Task: estimate the DFT (r2SCAN) result for hexagonal Ba3As2Sb [P-62m].
Answer: heat of formation -1.26 eV atom⁻¹

Q: What does SevenNet-l3i5 (machine-learned potential) give for ThCr2Si2-type NpFe2Ge2?
A: The heat of formation is -0.05 eV atom⁻¹.

Task: estimate the AM05 result for tetragonal tantalum vanadium carbide (TaV5C4) [P4/m] (remark: doubtful: it includes the strain energy of another functional's geometry).
Answer: heat of formation -0.33 eV atom⁻¹

Task: estimate the rev-vdW-DF2 result for trigonal tungsten molybdenum vanadium telluride (W2MoVTe8) [P3m1].
Answer: heat of formation -0.16 eV atom⁻¹

Q: What does LAK give for triclinic CoRh3As4P4 [P1] (remark: doubtful: it includes the strain energy of another functional's geometry)?
A: The heat of formation is -0.44 eV atom⁻¹.

Task: estimate the DFT (r2SCAN) result for monoclinic magnesium cadmium selenide (MgCd3Se4) [C2/m].
Answer: heat of formation -0.84 eV atom⁻¹

Q: What does SevenNet-0+D3(BJ) (machine-learned potential) give for LiHg2TlTe4 [I-42m]?
A: The heat of formation is -0.25 eV atom⁻¹.

Task: estimate the DFT-PBEsol result for trigonal Ti3Ni2Cu intermetallic [P-3m1].
Answer: heat of formation -0.27 eV atom⁻¹

Q: What does DFT (r2SCAN) give for LaZn2In [Cmcm]?
A: The heat of formation is -0.49 eV atom⁻¹.

Q: What does DFT (LDA) give for Rh3CuAl4 [Pmmm] (remark: doubtful: it includes the strain energy of another functional's geometry)?
A: The heat of formation is -0.86 eV atom⁻¹.

Q: What does SevenNet-l3i5 (machine-learned potential) give for triclinic Pb4BiSbBr2 [P-1]?
A: The heat of formation is -0.33 eV atom⁻¹.

Q: What does rVV10 give for triclinic C16H20S2 [P-1] (remark: doubtful: the cell isn't fully relaxed)?
A: The heat of formation is -0.15 eV atom⁻¹.

Task: estimate the DFT (r2SCAN) result for orthorhombic strontium zinc fluoride (SrZnF4) [Cmcm].
Answer: heat of formation -3.37 eV atom⁻¹

Q: What does hybrid DFT (HSE06) give for orthorhombic cesium tin iodide (CsSnI3) [Cmcm]?
A: The heat of formation is -1.09 eV atom⁻¹.

Task: estimate the DFT (r2SCAN) result for orthorhombic TiHf5NiPt intermetallic [Pmm2].
Answer: heat of formation -0.29 eV atom⁻¹

Q: What does MACE-MPA-0 (machine-learned potential) give for Ru5CoPd3Pt [Pmm2]?
A: The heat of formation is 0.22 eV atom⁻¹.